We ran r2SCAN meta-GGA on Mo₁₀B₄AsP (#97) and found that its transverse speed of sound in a polycrystal is 3.670 km/s and its elastic Debye temperature is 525.2 K.
We ran r2SCAN meta-GGA on Br substituting for Se (site 1 of 6) in Cd2Zn2Se3Te (Cm) (1 in 12) and found that its substitution energy is 1.12 eV.
We ran HSE06 hybrid DFT on Y₄Sb₃Te (#65) and found that its density of states within about 0.4 eV of the Fermi level is 0.222 states/eV per atom.
When a neutral Se-on-S antisite (site 1 of 3) in Zn3Al2S5Se (R3) (33-atom cell, from the pure elements) is calculated with DFT (PBEsol), the formation energy is 0.46 eV.
When neutral V(Pt) (next to 3 Pt) in La₂Pt₃Sn (#194) (36-atom cell) is calculated with r2SCAN+SOC, the density of states within about 0.4 eV of the Fermi level is 0.615 states/eV per atom.
We ran HISS on the (100) MgCoGe surface (#129) (5.8 Å film) and found that its density of states within about 0.2 eV of the Fermi level is 0.431 states/eV per atom.
When IrPTe (#198) is calculated with HSE06 hybrid DFT, the lattice constant a is 6.027 Å, the density is 10.64 g/cm³, the mean distance to the nearest neighbour is 2.437 Å and the shortest distance between two atoms is 2.410 Å.
We ran DFT-LDA on the (112̄0) La₂AgIn₃ surface (#156) (7.3 Å film) (remark: doubtful: it includes the strain energy of another functional's geometry) and found that its surface energy is 1.14 J/m².
When Cd substituting for Mg in SrMgAl4 (P-3m1) (1 in 9) is calculated with r2SCAN+rVV10 (remark: doubtful), the substitution energy is 0.50 eV.
When ordered Ge₀.₅Si₀.₅O₂ (#65) is calculated with r2SCAN meta-GGA, the lattice constant a is 6.045 Å, the lattice constant b is 6.111 Å and the lattice constant c is 2.770 Å.
When the (112̄0) Co₃Cu₂Al₂ surface (#160) (6.5 Å film) is calculated with r2SCAN meta-GGA, the magnetic moment is 0.79 μB per atom.
When the (110) TiTaMn surface (#107) (10.7 Å film) is calculated with HSE06 hybrid DFT, the calculated band gap is 0.00 eV.
We ran PET-OMAD-S (machine-learned potential) on Sr₂Ca₂Bi₂S (#69) and found that its volume is 33.0 Å³ per atom.
When Ag(Au) in SrAu₂Ga (#194) (1 in 16) is calculated with DFT (PBEsol), the substitution energy is 0.53 eV.
We ran DFT (PBEsol) on Si(Ge) in Sc₄Rh₇Ge₆ (#229) (1 in 12) and found that its substitution energy is -0.42 eV.
We ran HSE06 hybrid DFT on a (010) film of WPt₂ (about 8 Å thick) and found that its density of states within about 0.2 eV of the Fermi level is 0.632 states/eV per atom.